r2SCAN meta-GGA gives Ti₉Si₁₂Se₂S (I-4m2) a calculated band-gap energy of 0.0 eV. HSE06 hybrid DFT gives MgBe₃(CO₃)₄ (C2) a calculated lowest direct bandgap of 8.16 eV. the study of adsorption in HSE06+D4 (starting from r2SCAN's structures) gives the Mg₂PtSn₂O₈(100) surface (C2/m) (slab: large) a ΔE_ads(OH) at the HSE06-D4 level of 1.93 eV. r2SCAN+rVV10 gives Ta₈BiTe (I4mm) a net magnetization of 0.0 Bohr magnetons per atom. r2SCAN+DMFT at 600 K with a fixed double counting, paramagnetic predicts that Ni8GaAl (R-3m) (double counting: fixed, kelvin: 600) has a paramagnetic DMFT band gap of 0.0 eV. r2SCAN+U predicts that ZnV7O17 (C2/m) has a volume of 14 Å³ per atom. r2SCAN meta-GGA gives Ti₁₃Nb₄O₄N₁₅ (P-3m1) a formation enthalpy of -2.0 eV per atom. r2SCAN meta-GGA predicts that MoReB₂ (I4₁md) has an incompressibility of 348 GPa. the study of adsorption in HSE06+D4 (starting from r2SCAN's structures) gives the Ba₄Pd₂HfO₈(001) surface (Immm) (slab: large) a ΔE_ads(H₂O) at the HSE06-D4 level of -0.99 eV. r2SCAN+U predicts that Sc7W3O20 (P2/c) (element: O) has a formation energy of a surface O vacancy of 1.32 eV. r2SCAN+rVV10 gives the OsInGa(110) surface (Fdd2) an E_vac − E_F of 4.4 eV. r2SCAN+U+rVV10 gives the (111) surface of BaCuO2 (Cmcm) an E_surf of 0.8 J m⁻².